Simulation summary

Within r²SCAN+rVV10, MgPu$_{2}$Br$_{6}$ (C2/m, No. 12) is found to have an abs(m$_{spin}$) on Pu (SOC) of 5.08 μ_B and a net spin moment μ$_{S}$ from a spin-orbit calculation of 11.74 μB per formula unit. Within r²SCAN+U+rVV10, Bi-2201 (Sr$_{2}$Bi$_{2}$CuO$_{6}$) (Cccm, No. 66) is found to have an abs(m$_{spin}$) on Cu (SOC) of 0.51 μ_B. Within r²SCAN+U+rVV10, K$_{2}$MnI$_{2}$Br$_{4}$ (C2/m, No. 12) is found to have an abs(m$_{spin}$) on Mn (SOC) of 3.81 μ_B, an abs(m$_{spin}$) on I (SOC) of 0.16 μ_B and a net spin moment μ$_{S}$ from a spin-orbit calculation of 3.09 μB per formula unit. Cs$_{2}$ReClF$_{6}$ (C2/m, No. 12) was studied in DFT (r2SCAN), where its abs(m$_{spin}$) on Re (SOC) equals 0.86 μ_B and its net spin moment μ$_{S}$ from a spin-orbit calculation equals 1.92 μB per formula unit. Within r²SCAN+rVV10, Cs$_{3}$Y$_{2}$PaS$_{6}$ (C2/m, No. 12) is found to have an abs(m$_{spin}$) on Pa (SOC) of 0.89 μ_B. PaPuCl$_{5}$ (P2$_{1}$/m, No. 11) was studied in r²SCAN+rVV10, where its abs(m$_{spin}$) on Pa (SOC) equals 1.43 μ_B, its abs(m$_{spin}$) on Pu (SOC) equals 4.97 μ_B and its net spin moment μ$_{S}$ from a spin-orbit calculation equals 7.79 μB per formula unit. Within r²SCAN+U+rVV10, Tl$_{2}$AgCrI$_{6}$ (R3, No. 146) is found to have an abs(m$_{spin}$) on Cr (SOC) of 3.20 μ_B and a net spin moment μ$_{S}$ from a spin-orbit calculation of 3.03 μB per formula unit. Within DFT (r2SCAN), CePuMg$_{2}$Hg$_{4}$ (R$\bar{3}$m, No. 166) is found to have an abs(m$_{spin}$) on Ce (SOC) of 1.00 μ_B and an abs(m$_{spin}$) on Pu (SOC) of 4.94 μ_B. Sr$_{2}$EuSbO$_{6}$ (P2$_{1}$/c, No. 14) was studied in DFT (r2SCAN), where its abs(m$_{spin}$) on Eu (SOC) equals 5.88 μ_B and its net spin moment μ$_{S}$ from a spin-orbit calculation equals 5.97 μB per formula unit. Tl$_{3}$AmS$_{3}$ (P2$_{1}$/m, No. 11) was studied in r²SCAN+rVV10, where its abs(m$_{spin}$) on Am (SOC) equals 5.64 μ_B and its net spin moment μ$_{S}$ from a spin-orbit calculation equals 5.84 μB per formula unit. SrNiUSe3 (Cmcm) was studied in DFT (r2SCAN), where its abs(m$_{spin}$) on Ni (SOC) equals 0.38 μ_B, its abs(m$_{spin}$) on U (SOC) equals 2.07 μ_B and its net spin moment μ$_{S}$ from a spin-orbit calculation equals 1.91 μB per formula unit. PtCr$_{2}$Te$_{6}$ (P$\bar{3}$1m, No. 162) was studied in r²SCAN+rVV10, where its abs(m$_{spin}$) on Cr (SOC) equals 3.08 μ_B.